formula & space group & system & theory & remark & result \\
\hline
BaReO$_3$ & P6$_3$/mmc & - & rev-vdW-DF2+U & - & DOS at the Fermi level 0.157 states/eV per atom \\
Pb2HfNbO6 & P4/mmm & -1% strain applied along the [001] axis & PBEsol & doubtful & DOS at the Fermi level 0.422 states/eV per atom \\
Pt$_2$CoNiSi$_4$ & Pm & in the unit cell of Pt$_2$PdNiSi$_4$ & r²SCAN & - & DOS at the Fermi level 0.300 states/eV per atom \\
Y$_2$ScTiO$_6$ & I4/m & - & PBE & - & DOS at the Fermi level 0.440 states/eV per atom; spin polarization P close to the Fermi level 80.52 %; largest on-site spin moment 0.406 μB \\
IrNiSi$_2$ & Pmn2$_1$ & - & PBE & - & DOS at the Fermi level 0.166 states/eV per atom \\
FeNbSe$_4$ & Cm & - & PBE+rVV10L & - & DOS at the Fermi level 0.330 states/eV per atom \\
NiSi & Fm-3m & - & LDA & - & DOS at the Fermi level 0.591 states/eV per atom; mean Fermi speed 7.991 10⁵ m/s \\
CoTe & P63/mmc & +1.5% biaxial strain in the (0001) plane, other dimensions held & PBE+SOC & - & DOS at the Fermi level 0.901 states/eV per atom \\
gamma'-molybdenum monocarbide & P6$_3$/mmc & in the unit cell of MoN & r²SCAN & doubtful & DOS at the Fermi level 0.318 states/eV per atom \\
Nb$_3$CrN$_4$ & Imm2 & - & r²SCAN & - & DOS at the Fermi level 0.350 states/eV per atom \\
NiCu & P$\bar{6}$m2 & - & PBEsol & - & DOS at the Fermi level 0.742 states/eV per atom \\
VWC$_2$ & P$\bar{6}$m2 & [1$\bar{1}$00], [0001] shear strain component = +4.5% & PBEsol & - & DOS at the Fermi level 0.533 states/eV per atom; mean Fermi speed 4.697 10⁵ m/s; total energy per atom referenced to zero strain 9.398 meV atom⁻¹; shearing stress (τ) 5.922 GPa \\
HfZrCSe & R3m & biaxially strained by +2.4% in the (0001) plane, cell otherwise fixed & WC & doubtful: the smearing may have much effect on the result & DOS at the Fermi level 0.227 states/eV per atom \\
Cu$_7$Zn & P2/m & biaxially strained by +0.8% in the (001) plane & PBE+D3(BJ) & - & DOS at the Fermi level 0.292 states/eV per atom \\
TiMoSe$_4$ & P2/m & - & rVV10 & doubtful & DOS at the Fermi level 0.615 states/eV per atom \\
VCo2 & P-3m1 & on the lattice of VCr2 & revTPSS & - & DOS at the Fermi level 1.554 states/eV per atom; mean Fermi speed 2.013 10⁵ m/s; spin polarization P close to the Fermi level -35.34 %; largest on-site spin moment 1.284 μB \\